First-principles data

Crystal; Space group; Case; Theory; Remark; Result
bare diamond(100), with symmetric dimers (2×1); -; "surface C atom (bonded to 3 C, and to Si of the adsorbate; 0.1 Å above the adsorbate-free surface's top heavy atom) beside reacted SiH4 (split into SiH3 (on C) and H (on C)), adsorbate coverage of 0.99 per nm²"; r2SCAN ΔSCF on r2SCAN+rVV10 geometries; "its lab check passed, but had no case like this; other products may be lower"; "core-level C 1s binding energy (from the vacuum level of the adsorbate-free surface, calibrated to one measured line) 290.13 eV; core-level C 1s binding-energy shift (relative to the substrate's own line) -0.82 eV; initial-state part of the C 1s shift (relative to the substrate's own line) -0.71 eV; final-state (screening) part of the C 1s shift (relative to the substrate's own line) -0.11 eV"
the reaction Rh(CH2CHCH2)(CO)2* → Rh(CH2CHCH)(CO)2* + H* on Rh(111) precovered with 2.0 CH2CHCH2 per nm²; -; 1.01 nm² cell; harmonic transition-state theory on RPBE//rev-vdW-DF2; may be too fast, as any rise to the separated fragments isn't counted; "log10 of the forward rate constant in s⁻¹ (200 °C) 3.1; log10 of the forward rate constant in s⁻¹ (300 °C) 4.8; log10 of the forward rate constant in s⁻¹ (400 °C) 6.0; log10 of the reaction probability per collision from the gas (300 °C, if the layer doesn't block it) -3.8"
gallium(III) phosphide (GaP); F-43m; S_P substitutional defect at a 30° Shockley partial with Ga core, Burgers vector 1/6⟨112⟩, line along ⟨110⟩, glide plane (111), core structure: glide set, with its core atoms paired along the line, one defect per 15.4 Å of line; DFT (r2SCAN); -; "distance from S to its nearest atom (at the core, charge +1) 2.39 Å; Löwdin charge of S (at the core, charge +1) -0.08 e; distance of its best site from the core's centre (charge +1) 3.0 Å; excess Voronoi volume of its best site in the clean core (charge +1) -0.7 %"
monoclinic (P21/c) HfO2 with Mg on 3.12% of the cation sites, compensating vacancies on 1.56% of the O sites and uncompensated vacancies on 3.12% of the O sites; -; stress-free, one quasi-random Hf31MgO61 cell; r2SCAN+rVV10; -; "effective coordination number of Mg 5.8; mean bond length of Mg 2.113 Å; effective coordination number of Hf 6.5; mean bond length of Hf 2.121 Å; effective coordination number of O 3.4; mean bond length of O 2.122 Å"
α-quartz SiO2; P3221; Al on Si's site next to Zr on Si's site, charge 0, C1 symmetry, local vibrational mode: the only one, mostly of atoms other than the defect's Al, in a phonon gap; HSE06 at r2SCAN's lattice; its lab check passed, but had no case like this; harmonic wavenumber 1050 cm-1
amorphous phase of Al2SiO5; -; reaction Al-O + HCl → Al-Cl + H-O of one molecule with one Al-O bond, one bond chosen for a low-lying TS, d(Al–O) = 1.92 Å, ∠Al–O–Al = 124° and 127° from this bond, 5 O on the attacked Al, 3 Al on the leaving O; rev-vdW-DF2 on r2SCAN+rVV10 geometries; "not checked against measurements; a learned potential made the glass; the search is unsure in glasses with a metal"; energy of the molecule beside the bond before it reacts (relative to the free gas and the empty glass) -0.57 eV
Cu2Al3; P-3m1; antisite mixing between the sublattices, chemical long-range order 0.75 on a scale from 0 for random to 1 for ordered; DFT (PBEsol); a cell changed shape, which a film might not allow; "density 4.68 g/cm³; volume change from the perfect crystal with as many sites (uncertain by 0.5 points or more) 1.5 %"
tantalum mononitride (TaN); P-62m; decohesion between adjacent (0001) planes, ε-phase structure, cut dividing one atomic plane's atoms between the two faces, terminations N versus mixed Ta/N; DFT (r2SCAN); "r2SCAN probably overstates the clean faces' magnetism; this cut was chosen for its relaxed work, and a flat one may break fewer bonds"; "rigid separation energy (at a rigid opening of 1.05 Å) 5.239 J/m²; rigid separation energy (at a rigid opening of 1.4 Å) 6.268 J/m²; rigid separation energy (at a rigid opening of 1.9 Å) 7.046 J/m²; rigid separation energy (at a rigid opening of 2.6 Å) 7.703 J/m²; rigid separation energy (at a rigid opening of 3.6 Å) 8.077 J/m²; rigid separation energy (rigidly separated, far apart) 8.276 J/m²"